| Crystal | Symmetry | Case | Functional | Result | measured |
|---|---|---|---|---|---|
| CsCrF$_7$ | R3, #146 | - | r²SCAN+rVV10 | V/N 14.9 Å³ per atom | - |
| GaGeP | P3m1 | - | r²SCAN, averaged at 300 K | avg. m$_h$* 0.46 m_e | - |
| Ti2NH | P3m1 | - | anisotropic Eliashberg theory in PBEsol | T$_c$ (aniso. Eliashberg) 0.0 K | - |
| Ac$_3$ZrSb$_3$Te$_2$ | P6$_3$/mcm, #193 | - | r²SCAN+rVV10 | net spin moment 0.00 μB/atom | - |
| Ac2MgSnO6 | R-3 | - | DD-r²SCANH with spin-orbit coupling | calculated band gap 6.68 eV | - |
| SrPtSn | Pnma, #62 | - | r²SCAN | calculated band gap 0.00 eV | - |
| PbGeO$_3$ | R$\bar{3}$, #148 | - | r²SCAN | smallest principal effective mass of holes 0.93 m_e; m$_h$* along the heaviest direction 1.45 m_e; energy separation between the highest and second-highest valence bands at the VBM k-point 0.90 eV; smallest vertical gap to the next band up among states near the conduction band edge 0.76 eV; smallest energy separation to the next band among states near the valence band maximum 0.73 eV | - |
| Sc$_2$SnSe$_4$ | Pnma, #62 | - | a learned potential, harmonic, on a structure that the potential relaxed and DFT didn't | lowest zone-center optical phonon frequency (MLIP, imaginary shown as negative) 22 cm⁻¹; highest Γ-point phonon frequency without LO-TO splitting (machine-learning potential) 302 cm⁻¹; MLIP-predicted frequency of the softest cell-doubling mode (negative for an unstable mode) 20 cm⁻¹; largest imaginary phonon frequency from a machine-learning potential (given as negative, 0 if none) 0 cm⁻¹; maximum phonon frequency (machine-learning potential) 316 cm⁻¹; average phonon frequency from a machine-learning interatomic potential 147 cm⁻¹ | - |
| CsNa$_2$BP$_2$ | I4/mmm, #139 | - | r²SCAN+rVV10 | dn_avg/dP 18.93 10⁻³ per GPa; maximum stress-optic constant C 65.24 per TPa; maximum acousto-optic figure of merit M$_2$ for longitudinal waves 42.69 10⁻¹⁵ s³/kg; max. Brillouin FOM (n⁷p²/ρv) 1270 10⁻⁹ m² s/kg | - |
| RhBe$_3$ | Pmmn, #59 | - | GGA-PBEsol | E$_f$ -0.47 eV/atom | - |
| Na4LiMg2AlF12 | P-1 | - | r²SCAN | ρ 3.09 g/cm³; energy above the convex hull of competing phases 13 meV/atom; cohesive energy E$_c$ 4.63 eV/atom | - |
| LuYS$_2$ | P4/mmm, #123 | - | phonons alone in r²SCAN, at 300 K | electron mean free path λ at room temperature (r2SCAN) 3.7 nm | - |
| KCaP | Pnma | - | r²SCAN+rVV10 | ρ 2.18 g/cm³; cohesive energy E$_c$ 3.20 eV/atom | - |
| PbScInS$_4$ | Pnma, #62 | - | r²SCAN+rVV10 | V/N 21.7 Å³ per atom | - |
| Li$_6$BeO$_4$ | Cmcm, #63 | temperature: 300, bands: hse06, carriers: holes, doping: 19 | phonons at Γ and the response to a field (r²SCAN) | relative permittivity ε$_r$ (static, AMSET input) 7.0; effective phonon energy for polar optical scattering 95 meV | - |
| Li$_5$Ge$_2$ | R$\bar{3}$m, #166 | - | GGA-PBEsol | ω$_{log}$ 19.3 meV; λ × mean-squared phonon energy 200 meV² | - |
| ZnIn$_2$Te$_4$ | I$\bar{4}$2m, #121 | - | r²SCAN | E$_g$^dir (r2SCAN starting bands) 1.13 eV | ZnIn2Te4 (phase not stated): smallest direct gap 1.87 eV (300 K, unpolarized, reflection) |
| CdICl | P3m1, #156 | - | r²SCAN+rVV10 | ρ 5.05 g/cm³; energy above the convex hull of competing phases 42 meV/atom; cohesive energy E$_c$ 2.39 eV/atom | - |
| B$_6$Bi | Pm$\bar{3}$m, #221 | - | r²SCAN | E$_f$ 0.37 eV/atom | - |
| YZr2As3 | P-3m1 | - | r²SCAN+rVV10 | E$_f$ -1.48 eV/atom | - |
| CaInAl | P6$_3$mc, #186 | - | r²SCAN | V/N 24.6 Å³ per atom | - |
| tetragonal RbCrF3 perovskite | I4/mcm | - | r²SCAN+rVV10, averaged at 300 K | avg. m$_h$* 4.20 m_e | - |
| TiGeTe | P4/nmm | - | optB86b-vdW | net spin moment 0.00 μB/atom | - |
| Al(SO$_4$)(OH) | C2/c, #15 | - | r²SCAN+rVV10, at 0 K, by one route | spontaneous polarisation 0.0 μC/cm2 | - |